DFT results

crystal & space group & system & functional & remark & result \\
\hline
Mg (elemental magnesium) & I4/mmm, #139 & r2SCAN-relaxed structure & HSE06 + Boltzmann transport with a constant relaxation time & the same calculation in r2SCAN missed its lab check on Hall coefficients for a constant mean free path; in the main functional it relaxed into a higher symmetry; the lattice has imaginary phonons at 295 K in one or more functionals & ordinary R$_{H}$ (B ∥ a, B → 0, 295 K) -0.584 ×10⁻¹⁰ m³/C; ordinary weak-field Hall coefficient at 295 K with the field along the c axis (negative for electron-like carriers) -0.585 ×10⁻¹⁰ m³/C; orientation-averaged normal Hall coefficient at 295 K (low field, negative for n-type conduction) -0.584 ×10⁻¹⁰ m³/C \\
barium germanide Ba$_{3}$Ge$_{5}$ & Cmcm, #63 & after r2SCAN structural relaxation, unit cell with b < a < c & r²SCAN + Boltzmann transport with a constant relaxation time & this method missed its lab check on Hall coefficients for a constant mean free path; a component's sign depends on the scattering that is assumed & ordinary R$_{H}$ (B ∥ a, B → 0, 295 K) 9.78 ×10⁻¹⁰ m³/C; low-field ordinary Hall constant at 295 K for a field applied along the b direction (positive if hole-like) 7.91 ×10⁻¹⁰ m³/C; ordinary weak-field Hall coefficient at 295 K with the field along the c axis (negative for electron-like carriers) 0.417 ×10⁻¹⁰ m³/C; orientation-averaged normal Hall coefficient at 295 K (low field, negative for n-type conduction) 6.04 ×10⁻¹⁰ m³/C \\
AgInSe$_{2}$ (AISe) & R-3m, #166 & r2SCAN-relaxed structure & r²SCAN + Boltzmann transport with a constant relaxation time & this method missed its lab check on Hall coefficients for a constant mean free path; it has a gap, or nearly one, in some functional, so may be no metal; the lattice has imaginary phonons at 295 K in one or more functionals; the mean Hall coefficient's sign depends on the scattering that is assumed & ordinary R$_{H}$ (B ∥ a, B → 0, 295 K) -120 ×10⁻¹⁰ m³/C; ordinary weak-field Hall coefficient at 295 K with the field along the c axis (negative for electron-like carriers) -133 ×10⁻¹⁰ m³/C; orientation-averaged normal Hall coefficient at 295 K (low field, negative for n-type conduction) -124 ×10⁻¹⁰ m³/C \\
copper tin telluride Cu$_{2}$SnTe$_{3}$ & Imm2, #44 & r2SCAN-relaxed structure, a < c < b & PBEsol + Boltzmann transport with a constant mean free path & the same calculation in r2SCAN missed its lab check; without dispersion, so weakly bound layers or chains may lie too far apart; it has a gap, or nearly one, in some functional, so may be no metal; a component's sign depends on the scattering that is assumed; so anisotropic that a polycrystal's value can lie far from the mean & ordinary R$_{H}$ (B ∥ a, B → 0, 295 K) -21.5 ×10⁻¹⁰ m³/C; low-field ordinary Hall constant at 295 K for a field applied along the b direction (positive if hole-like) 43.2 ×10⁻¹⁰ m³/C; ordinary weak-field Hall coefficient at 295 K with the field along the c axis (negative for electron-like carriers) -57.8 ×10⁻¹⁰ m³/C; orientation-averaged normal Hall coefficient at 295 K (low field, negative for n-type conduction) -12.0 ×10⁻¹⁰ m³/C \\